| Compound | Space group | Case | Functional | Result |
|---|---|---|---|---|
| (110)-oriented W₂FeB₂ surface | P4/mbm | terminated by W over 2 Fe and, on the other side, terminated by B over W₂B₂ | DFT (r2SCAN) | γ_avg 3.52 J m⁻²; average isotropic surface stress (positive = tensile) 3.8 N/m |
| (111̄)-oriented Ag₂HgSnTe₃S surface | Cm | terminated by Ag over Te and, on the other side, terminated by Te over Sn | r²SCAN+rVV10 | γ_avg 0.39 J m⁻²; average isotropic surface stress (positive = tensile) 0.6 N/m |
| (100)-oriented Zr₄Co₂In₄Sn surface | P2/m | terminated by Sn over In and, on the other side, terminated by In over Zr | DFT (r2SCAN) | γ_avg 1.18 J m⁻²; average isotropic surface stress (positive = tensile) 1.8 N/m |
| (001)-oriented BaNiZrS₃ surface | Cmcm | terminated by S over Zr and, on the other side, terminated by BaNiS over S | DFT (r2SCAN) | γ_avg 0.73 J m⁻²; average isotropic surface stress (positive = tensile) 0.2 N/m |
| (001)-oriented ErIrGe₂ surface | Immm | terminated by 2 Er over 2 Ge and, on the other side, terminated by 2 Ge over 2 Ir | DFT (r2SCAN) | γ_avg 1.36 J m⁻²; average isotropic surface stress (positive = tensile) -0.1 N/m |
| (111)-oriented full-Heusler YPd₂Sn surface | - | terminated by Pd over Sn and, on the other side, terminated by Y over Pd | DFT (r2SCAN) | γ_avg 1.30 J m⁻²; average isotropic surface stress (positive = tensile) 3.1 N/m |
| YRh3Si2 | Imma | (101) surface, ending in Rh over 2 Si and, on the other side, ending in 2 Si over YRh2 | DFT (r2SCAN) | γ_avg 1.91 J m⁻²; average isotropic surface stress (positive = tensile) 1.7 N/m |
| Ag2SnSe3 | Imm2 | (110) surface, ending in Ag over Se and Ag and, on the other side, ending in Se over Sn | r²SCAN+rVV10 | γ_avg 0.43 J m⁻²; average isotropic surface stress (positive = tensile) 0.2 N/m |
| (001)-oriented Rh₂Al₉ surface | P2₁/c | terminated by Rh over 2 Al and, on the other side, terminated by Al over 3 Al | DFT (r2SCAN) | γ_avg 1.53 J m⁻²; average isotropic surface stress (positive = tensile) 0.6 N/m |
| (001)-oriented CeCd surface | P4/mmm | terminated by Cd over Ce and, on the other side, terminated by Ce over Cd | DFT (r2SCAN) | γ_avg 0.96 J m⁻²; average isotropic surface stress (positive = tensile) 0.8 N/m |
| (011)-oriented Y₃Mg₂RhIr₂In surface | Amm2 | terminated by In over YMgRh and, on the other side, terminated by Ir over Y | DFT (r2SCAN) | γ_avg 1.32 J m⁻²; average isotropic surface stress (positive = tensile) 1.1 N/m |
| Gd5Fe2B6 | R-3m | (10-11) surface, ending in Gd over 2 B and Gd and, on the other side, ending in Gd over 2 B and Fe | DFT (r2SCAN) | γ_avg 1.62 J m⁻²; average isotropic surface stress (positive = tensile) 1.5 N/m |
| (101)-oriented Mo₅B₂P surface | I4/mcm | terminated by a half-occupied layer of Mo over P and, on the other side, terminated by a half-occupied layer of Mo over B | DFT (r2SCAN) | γ_avg 2.91 J m⁻²; average isotropic surface stress (positive = tensile) 2.5 N/m |
| (111)-oriented Ag₃NbSe₂S₂ surface | Cmm2 | terminated by AgSe (out of Ag₂Se) over AgNbSeS and, on the other side, terminated by Ag (out of Ag₂Se) over S | r²SCAN+rVV10 | γ_avg 0.53 J m⁻²; empty surface state depth below E_C 0.22 eV; average isotropic surface stress (positive = tensile) 0.2 N/m |
| (101̄1)-oriented Sc₂AsS surface | R3̄m | terminated by Sc over As and, on the other side, terminated by S over Sc | DFT (r2SCAN) | γ_avg 1.22 J m⁻²; average isotropic surface stress (positive = tensile) 0.6 N/m |
| (001)-oriented LaRu₂GeP surface | I4mm | terminated by La over P and, on the other side, terminated by Ge over 2 Ru | DFT (r2SCAN) | γ_avg 1.15 J m⁻²; average isotropic surface stress (positive = tensile) 1.0 N/m |
| (101̄)-oriented SrLaMnTaO₆ surface | Pc | terminated by O over O | r²SCAN+U | γ_avg 1.23 J m⁻²; average isotropic surface stress (positive = tensile) 1.1 N/m |
| (110)-oriented tetragonal dichromium boride surface | - | terminated by Cr over 2 B and, on the other side, terminated by 2 Cr over Cr | DFT (r2SCAN) | γ_avg 4.12 J m⁻²; average isotropic surface stress (positive = tensile) 2.9 N/m |
| Ba6Mg7F26 | Immm | (011) surface, ending in Ba (out of BaF2) over 2 F and, on the other side, ending in 2 F (out of BaF2) over 2 Mg | DFT (r2SCAN) | γ_avg 0.69 J m⁻²; offset of occupied surface levels above the VB edge 0.33 eV; average isotropic surface stress (positive = tensile) 0.1 N/m |
| (001)-oriented Ca₂InGaN₂ surface | P4mm | terminated by Ga over N and, on the other side, terminated by In over N | DFT (r2SCAN) | γ_avg 1.12 J m⁻²; average isotropic surface stress (positive = tensile) 1.3 N/m |
| (110)-oriented Mg₃HgS₄ surface | P4̄3m | terminated by MgHgS₂ over Mg₂S₂ and, on the other side, terminated by Mg₂S₂ over MgHgS₂ | DFT (r2SCAN) | γ_avg 0.56 J m⁻²; offset of occupied surface levels above the VB edge 0.25 eV; average isotropic surface stress (positive = tensile) 0.0 N/m |
| ZnS (zinc sulfide) | P3m1 | (011̄11) slab, terminated by ZnS over ZnS | DFT (r2SCAN) | γ_avg 0.65 J m⁻²; average isotropic surface stress (positive = tensile) 0.2 N/m |
| (111)-oriented Mn₂FeAl surface | Pmmm | terminated by Mn₂FeAl over Mn₂FeAl | DFT (r2SCAN) | γ_avg 1.87 J m⁻²; average isotropic surface stress (positive = tensile) 0.6 N/m |
| (100)-oriented Mo₈P₅ surface | Pm | terminated by P over Mo and, on the other side, terminated by P over 2 Mo | DFT (r2SCAN) | γ_avg 2.11 J m⁻²; average isotropic surface stress (positive = tensile) 1.8 N/m |